Calculated properties

Compound & Symmetry & Theory & Main component V$_{zz}$ of the EFG tensor at Se [×10²¹ V/m²] & η$_Q$(Se) \\
\hline
chalcopyrite silver indium diselenide & I$\bar{4}$2d, tetragonal & r2SCAN+rVV10 & -16.0 & 0.70 \\